- GaAl2Sb3 (Cc, #9), substitutional silicon on the aluminum site (Si_Al), site 4a at -0.0 0.25 0.5, in the growth that favours it most: r2SCAN+rVV10 with HSE06 band edges energy of formation for net charge +1 with the electron chemical potential at the VBM 0.12 eV, energy of formation for net charge 0 with the electron chemical potential at the VBM 1.61 eV, energy of formation for net charge -1 with the electron chemical potential at the VBM 2.83 eV, energy of formation for net charge -2 with the electron chemical potential at the VBM 4.84 eV
- FePS (P2_1/c, #14), substitutional nitrogen on the sulfur site (N_S): r2SCAN with HSE06 band edges zero-phonon transition energy for hole capture by the q = -1 defect 0.81 eV, relaxation energy E_rel (hole capture, initial charge -1) 0.20 eV, mean energy of the phonons coupled to hole capture by a centre of charge -1 42 meV, lower bound on the Huang–Rhys factor S for hole capture in charge state -1 4.7, classical hole capture barrier (q = -1) 0.48 eV, peak emission energy E_em for hole capture at charge -1 (if radiative) 0.62 eV
- BaCu2SnS4 (P3_121, #152), substitutional nitrogen on the sulfur site (N_S), site 6c at 0.11 0.77 0.5, in the growth that favours it most: r2SCAN with HSE06 band edges energy of formation for net charge +1 with the electron chemical potential at the VBM 3.94 eV, energy of formation for net charge 0 with the electron chemical potential at the VBM 3.00 eV, energy of formation for net charge -1 with the electron chemical potential at the VBM 3.79 eV
- Ti5MoN6 (C2/m): DFT (r2SCAN) V/N 9.6 Å3/atom